First-principles data

Within DFT (PBE), AgReO4 in I41/a is found to have a largest normal-mode wavenumber at the simulation cell's Brillouin-zone center of 929.1 1/cm.
Within DFT (PBEsol), SnSi3Ge2N8 in Pm is found to have a cell volume per atom of 12 Å³/atom.
Within revPBE+D3(BJ), Na4Bi3SbSe8 in R-3m (remark: doubtful: it includes the strain energy of another functional's geometry) is found to have an E_form of -0.7 eV atom⁻¹.
Within MACE-MPA-0 (machine-learned potential), ScInN2 in R-3m is found to have a cell volume per atom of 12 Å³/atom.
A (010) slab of W2Co2BP in Pmn2_1 (11.7 Å film) was studied in DFT (PBE), where its D(E) averaged from about 0.2 eV below to about 0.2 eV above EF equals 0.838 states/eV per atom.
A (100) slab of LaNi2Ge2 in I4/mmm (8.3 Å film) was studied in DFT (PBEsol), where its average nearest-neighbor distance ⟨dNN⟩ equals 2.449 Å, its film thickness t from the outermost nuclear positions equals 6.601 Å and its shortest interatomic distance equals 2.314 Å.
Within DFT-LDA, Tl4In4I3ClBr4 in I4mm is found to have a harmonic mean of the directional hole effective masses of 0.234 m_e.
Within DFT (PBE), the (010) surface of PdNiSi2 in Pmc21 (5.9 Å film) is found to have a surface energy of 1.7 J m-2.
Within DFT (PBE), a (001) slab of rutile VO2 in P4_2/mnm (4.3 Å film) is found to have an average nearest-neighbor distance ⟨dNN⟩ of 1.812 Å, a film thickness t from the outermost nuclear positions of 2.759 Å and a shortest interatomic distance of 1.800 Å.
Li3AgCl4 in Pm-3m was studied in PW91, where its ΔH_mix relative to LiCl (Fm-3m) and AgCl (Fm-3m) equals 30.16 meV atom⁻¹.
Within DFT (PBE), Hf4Te3SO20 in Pm is found to have a ΔH_mix relative to HfSO5 (Pnma) and HfTeO5 (Pnma) of 8.171 meV atom⁻¹.
Na2LiN3O6 in Imm2 was studied in DFT (PBE) (remark: doubtful), where its harmonic mean of the directional hole effective masses equals 4.539 m_e.